[r²SCAN] orthorhombic ScPt3In2 in Cmmm, #65: states at the Fermi level per eV per atom of its element (Sc 3d) = 0.29, states at the Fermi level per eV per atom of its element (Pt 5d) = 0.19, states at the Fermi level per eV per atom of its element (In 5s) = 0.054, states at the Fermi level per eV per atom of its element (In 5p) = 0.22
[r²SCAN] triclinic GaAl in P-1, #2: states at the Fermi level per eV per atom of its element (Ga 4s) = 0.12, states at the Fermi level per eV per atom of its element (Ga 4p) = 0.24, states at the Fermi level per eV per atom of its element (Al 3p) = 0.22
[r²SCAN] hexagonal Au10In3 in P63/m, #176: states at the Fermi level per eV per atom of its element (Au 5d) = 0.091, states at the Fermi level per eV per atom of its element (In 5s) = 0.14, states at the Fermi level per eV per atom of its element (In 5p) = 0.38
[r²SCAN] CsPtWO6 in Imma: states at the Fermi level per eV per atom of its element (Pt 5d) = 0.80, states at the Fermi level per eV per atom of its element (W 5d) = 0.043, states at the Fermi level per eV per atom of its element (O 2p) = 0.31